First-principles data

PBE gives barium indium niobate (Ba₂InNbO₆) [P4/mmm] (at 6 GPa) an atomic volume of 14.2 A^3/atom.

LDA predicts that trigonal tellurium [P3₁21] (+0.75% biaxial strain in the (11-20) plane) has a lowest Γ-point phonon frequency excluding acoustic modes (imaginary reported as negative) of 77.99 1/cm.

PET-OMat-S (machine-learned potential) gives MnFeNi6 [P4/mmm] (+1% biaxial strain in the (001) plane, other dimensions held) an elastic strain energy of 2.639 meV per atom and a direction-averaged in-plane stress σip (positive for tension) of 3.742 GPa.

PBE predicts that ordered Hf₀.₅Zr₀.₅Si [Cmmm] has a density of states within about 0.2 eV of the Fermi energy of 0.470 states/eV per atom.